First-principles data

Si(111) bearing one Cl per top Si atom, following adsorption of 1.7 Cl per nm², reaction 1/2 Cl2(g) → Cl(surface), 1.15 nm² cell
functional: (RPA+rSE)@PBEsol//r2SCAN+rVV10
remark: r2SCAN+rVV10 missed its lab check on metals; a rebuilt layer, which a real surface needn't reach
mean reaction energy (from zero up to this coverage): -0.50 eV

rock-salt TaC [Fm-3m], interstitial H, in the lowest form on its migration path
functional: r2SCAN meta-GGA
remark: not checked against measurements
relaxation volume: 3.3 Å³

reaction Ru(CH3CH)Cp(CO)2* → RuCp(CO)2* + CH3CH* on Ru(10-11)
functional: harmonic transition-state theory on RPBE//rev-vdW-DF2
remark: the barrier may be far too high, as the path may not begin at the reactant's lowest pose
log10 of the forward rate constant in s⁻¹ (200 °C): 6.1
log10 of the forward rate constant in s⁻¹ (300 °C): 7.4
log10 of the forward rate constant in s⁻¹ (400 °C): 8.3
log10 of the backward rate constant in s⁻¹ (300 °C, per site at unit coverages): 0.0

adlayer of AlF on Al-terminated γ-TiAl(110), 1.37 nm² cell
functional: RPBE//rev-vdW-DF2
remark: not checked against measurements; lies above a mixture of thinner and denser layers in rev-vdW-DF2
mean adsorption energy per adsorbate (negative if bound) (6.6 per nm²): -1.73 eV

methylated amorphous SiO2 with 2.8 Si-CH3/nm² and 1.4 OH/nm² (model of SiOCH), (ethylcyclopentadienyl)(pyrrolyl)ruthenium adsorbed on a full inhibitor layer of (dimethylamino)trimethylsilane (bound by SiMe3(NMe2) + H* → SiC3H9* + C2H7N; 0.7 per nm²), 1.45 nm² cell
functional: transition-state theory on r2SCAN+rVV10
remark: not checked against measurements; one patch of a glass that a learned potential made; the slab may have a lower form; with estimated vibrations
Arrhenius activation energy of molecular desorption (250 °C): 0.57 eV
log10 of the prefactor of molecular desorption in s⁻¹ (250 °C): 18.0
log10 of the rate constant of molecular desorption in s⁻¹ (150 °C): 11.2
log10 of the rate constant of molecular desorption in s⁻¹ (250 °C): 12.5

antipolar orthorhombic (Pbca) ZrO2 with Sb on 18.8% of the cation sites and compensating vacancies on 4.69% of the O sites, stress-free, one quasi-random Zr26Sb6O61 cell
functional: r2SCAN meta-GGA
remark: not checked against measurements; a more distorted form of the stress-free antipolar phase is lower
energy relative to the polar Pca21 phase: 29.9 meV per formula unit

4H-SiC, nitrogen substituting for carbon paired with phosphorus substituting for carbon, 4H polytype, charge +1, spin 1/2, on the hexagonal site of C and the hexagonal site of C, about C1 symmetry, nucleus: P with 4 Si at 2.15 to 2.20 Å, part of the defect, 2.2 Å from the atom with the most spin
functional: r2SCAN on HSE06 geometries
remark: sensitive to the k-mesh; the isotropic part lacks core polarization
isotropic ³¹P hyperfine coupling a: 105 MHz
axial ³¹P hyperfine coupling b (A∥ = a + 2b): 3.12 MHz

bare bixbyite-type In2O3(111), reaction In(dmae)* + Hdmae(g) → In(dmae)2* + H* (on O) (dmae = 2-dimethylaminoethoxide) at a top In atom (originally bonded to 5 O), 1.78 nm² cell
functional: HSE06-D3(BJ)//r2SCAN+rVV10
remark: not checked against measurements; a state may be metastable
reaction energy of the ligand's uptake: -0.78 eV

diamond-cubic Ge [Fd-3m, #227], arsenic substitutional paired with a phosphorus substitutional, at the measured lattice, charge 0
functional: r2SCAN meta-GGA
remark: such values missed their lab check; one k-point can split like atoms by about 0.3 eV
initial-state Ge 2p binding-energy shift from the perfect crystal (mean over 3 atoms 2.6 Å from the defect's centre): 0.11 eV
initial-state Ge 2p binding-energy shift from the perfect crystal (mean over 3 atoms 3.7 Å from the defect's centre): 0.15 eV
initial-state Ge 2p binding-energy shift from the perfect crystal (mean over 3 atoms 4.4 Å from the defect's centre): -0.14 eV
initial-state Ge 2p binding-energy shift from the perfect crystal (mean over 2 atoms 4.5 Å from the defect's centre): 0.03 eV
initial-state Ge 2p binding-energy shift from the perfect crystal (mean over 3 atoms 5.0 Å from the defect's centre): -0.04 eV

bare TiN(100) vs. a-SiO2, σ(OH) = 4.1 nm⁻², initial uptake of WF6 after the inhibitor bis(dimethylamino)dimethylsilane (100 Pa; a full layer wherever it stays), precursor at 10 Pa
functional: transition-state theory on r2SCAN+rVV10 (no better than guessing on published processes)
remark: this method missed its lab check on sticking probabilities; first steps on ideal surfaces, not a film's selectivity; one patch of a glass that a learned potential made; the slab has a lower form; this approach missed its lab check on selectivity
log10 of the uptake rate on TiN(100) over that on SiO2 (250 °C): 11.4

the gas-phase dissociative electron attachment e⁻ + BCl3(NHMe2) → BCl2(NHMe2) + Cl⁻
functional: B2GP-PLYP-D3(BJ)//ωB97X-D3(BJ)
remark: not checked against measurements
thermochemical threshold energy at 0 K: 1.40 eV

alpha-GaN, rhodium substituting for gallium, net spin 2 μB at charge 0 and 3 μB at charge -1
functional: HISS + one-dimensional multiphonon theory with HSE06 coupling
remark: such values missed their lab check badly, and real capture can be far faster
direct multiphonon capture cross-section at 300 K (electron capture at charge 0): 6.6e-20 cm²

O-vacancy defect near the interface of an amorphous SiO2 film on amorphous InGaZnO4, 0.3 Å into the amorphous SiO2 from interface 1, at a site bonded to 1 In + 1 Si + 1 Zn
functional: HISS
remark: one site in one model; a nearby site is lower; a lower state of another sort isn't counted; not converged with the cell's size; the same calculation in HSE06 missed its lab check
transition level above valence band of amorphous InGaZnO4 (+2/0): 3.32 eV

near-interfacial V_O center in the Al2O3 (amorphous)/β-Ga2O3(-201) stack, 5.4 Å into the amorphous Al2O3 from interface 2, at a site bonded to 3 Al, Fermi level at the VBM of β-Ga2O3, against O2 molecules
functional: HISS
remark: one site in one model; not converged with the cell's size; not checked against measurements
formation energy (charge +1): 1.54 eV

a Si dangling bond (backed by two Si and one O) with added OH near the interface of La-doped HfO2/SiO2 on Si(001), 0.4 Å into the Si from interface 4, the lower (001) face of Si against SiO2
functional: r2SCAN meta-GGA
remark: one site in one model; this method missed its lab check
O-H bond length (charge state 0): 0.962 Å
harmonic O-H stretch wavenumber (charge state 0): 3803 cm-1
anharmonic O-H stretch wavenumber (charge state 0): 3629 cm-1
harmonic O-D stretch wavenumber (charge state 0): 2769 cm-1
anharmonic O-D stretch wavenumber (charge state 0): 2676 cm-1

the aqueous cleavage of the Si-O bond of Si(CH3)3-OSi(OH)3 (a cluster model of a silylated oxide or low-k film) by water (helped by acetic acid), 3 further explicit waters, etchant at 1 mol/L, direct path with no adduct
functional: PBE0-D3(BJ)/SMD//B3LYP-D4
remark: this method missed its lab check; the change with temperature is unreliable
log10 of the Eyring rate per bond in s⁻¹ (80 °C, 1 mol/L of etchant): -2.1